DFT results

Q: What does r2SCAN give for GaAlP$_{2}$ (gallium aluminum phosphide) in No. 115 (under biaxial strain of +3.6% in the (110) plane)?
A: The hole mass (harmonic mean over directions) is 0.274 m_e, the energy relative to the unstrained cell is 22.21 meV/atom and the mean in-plane stress, positive in tension is 4.747 GPa.

Q: What does r2SCAN+D3(BJ) give for SrGaSiH in No. 156 (under biaxial strain of -2% in the (0001) plane)?
A: The hole mass (harmonic mean over directions) is 0.206 m_e, the energy relative to the unstrained cell is 9.519 meV/atom and the mean in-plane stress, positive in tension is -4.011 GPa.